DFT results

amorphous InGaZnO4, O atom (bonded to 2 In, 1 Ga and 1 Zn at 1.88 to 2.23 Å), defect-free, quenched sample 2 by LAK on r2SCAN geometries (remark: such values missed their lab check; a learned potential made the glass) -> quadrupole coupling C_Q of ¹⁷O -2.14 MHz
a-InGaZnO (In:Ga:Zn = 1:2:1), O atom (bonded to 1 In and 2 Ga at 1.80 to 2.09 Å), pristine, quenched model 4 by r2SCAN with semicore states (remark: such values missed their lab check; a learned potential made the glass) -> quadrupole coupling C_Q of ¹⁷O 6.67 MHz
amorphous oxide of In and Zn in the atomic ratio 1:3, O atom (bonded to 3 In and 1 Zn; 3.33 Å from the defect) at interstitial H (charge +1; as a hydroxyl; nearest metals Zn at 2.5 Å, Zn at 2.5 Å, Zn at 2.5 Å, Zn at 2.6 Å and Zn at 2.7 Å) by r²SCAN (remark: such values missed their lab check; a learned potential made the glass) -> quadrupole coupling C_Q of ¹⁷O -2.14 MHz, field-gradient asymmetry η 0.87
amorphous In-Ga-Zn oxide (In:Ga:Zn = 4:2:3), O atom (bonded to 2 In, 1 Ga and 1 Zn; 3.26 Å from the defect) at an O vacancy (charge 0; the missing O was bonded to 3 In and 1 Zn; nearest metals Zn at 1.8 Å, In at 2.1 Å, In at 2.6 Å, In at 2.7 Å and Ga at 3.1 Å) by r²SCAN (remark: such values missed their lab check; a learned potential made the glass) -> quadrupole coupling C_Q of ¹⁷O -2.89 MHz, field-gradient asymmetry η 0.59
amorphous oxide of In and Ga in the atomic ratio 1:1, O atom (neighbours Ga at 1.90 Å (which has 4 O), Ga at 2.01 Å (5 O), Ga at 2.08 Å (6 O), In at 2.25 Å (6 O); 3.87 Å from the defect) at interstitial H (charge -1; as H on metal; nearest metals In at 1.9 Å, In at 2.3 Å, In at 2.7 Å, In at 3.2 Å and Ga at 3.4 Å) by r²SCAN (remark: such values missed their lab check; a learned potential made the glass; usually not the lowest form at this charge; the sign means little, as η is near 1) -> quadrupole coupling C_Q of ¹⁷O 2.78 MHz, field-gradient asymmetry η 0.93
a-InGaZnO (In:Ga:Zn = 2:1:1), O atom (bonded to 1 In and 2 Ga; 3.16 Å from the defect) at an O vacancy (charge +2; the missing O was bonded to 1 In, 1 Ga and 2 Zn; nearest metals Zn at 1.9 Å, In at 2.4 Å, Zn at 2.8 Å, Ga at 2.8 Å and Ga at 3.6 Å) by HSE06 on r2SCAN geometries (remark: such values missed their lab check; a learned potential made the glass; includes a lasting rearrangement of the glass) -> quadrupole coupling C_Q of ¹⁷O 5.76 MHz
a-InGaZnO (In:Ga:Zn = 3:1:2), O atom (bonded to 3 In and 1 Ga at 1.93 to 2.58 Å), pristine, quenched model 6 by r2SCAN with semicore states (remark: such values missed their lab check; a learned potential made the glass; the sign means little, as η is near 1) -> quadrupole coupling C_Q of ¹⁷O -2.64 MHz
a-InGaZnO (In:Ga:Zn = 5:1:3), O atom (bonded to 2 In and 2 Zn; 3.16 Å from the defect) at an O vacancy holding one H (charge +1; as H on metal; the missing O was bonded to 3 In and 1 Zn; nearest metals In at 1.9 Å, In at 2.5 Å, In at 2.5 Å, Zn at 2.6 Å and In at 3.3 Å) by HSE06 on r2SCAN geometries (remark: such values missed their lab check; a learned potential made the glass; includes a lasting rearrangement of the glass) -> quadrupole coupling C_Q of ¹⁷O -1.98 MHz
a-InGaZnO (In:Ga:Zn = 1:4:1), O atom (bonded to 2 Ga and 1 Zn at 1.81 to 1.94 Å), pristine, quenched model 2 by HSE06 on r2SCAN geometries (remark: such values missed their lab check; a learned potential made the glass) -> quadrupole coupling C_Q of ¹⁷O 5.02 MHz
amorphous In-Ga-Zn oxide (In:Ga:Zn = 2:2:1), O atom (neighbours Ga at 1.91 Å (which has 5 O), Ga at 1.91 Å (5 O), In at 2.08 Å (5 O); 2.5 Å from the defect) at interstitial H (charge -1; as H on metal; nearest metals Ga at 1.6 Å, In at 1.9 Å, Ga at 2.7 Å, Zn at 3.1 Å and Ga at 3.2 Å) by r²SCAN (remark: such values missed their lab check; a learned potential made the glass; usually not the lowest form at this charge) -> quadrupole coupling C_Q of ¹⁷O 3.34 MHz, field-gradient asymmetry η 0.53
a-InGaZnO (In:Ga:Zn = 2:1:3), O atom (bonded to 2 In and 2 Zn; 2.41 Å from the defect) at interstitial H (charge -1; as H on metal; nearest metals Zn at 1.6 Å, Zn at 1.9 Å, Zn at 2.1 Å, Zn at 2.3 Å and Zn at 3.0 Å) by LAK on r2SCAN geometries (remark: such values missed their lab check; a learned potential made the glass; usually not the lowest form at this charge; the sign means little, as η is near 1) -> quadrupole coupling C_Q of ¹⁷O -2.96 MHz
amorphous Ga2O3, O atom (bonded to 3 Ga; 3.94 Å from the defect) at an O vacancy holding two H (charge +2; as one H on metal and a hydroxyl; the missing O was bonded to 3 Ga; nearest metals Ga at 1.8 Å, Ga at 1.9 Å, Ga at 2.4 Å, Ga at 3.1 Å and Ga at 3.5 Å) by HSE06 on r2SCAN geometries (remark: such values missed their lab check; a learned potential made the glass) -> quadrupole coupling C_Q of ¹⁷O 6.17 MHz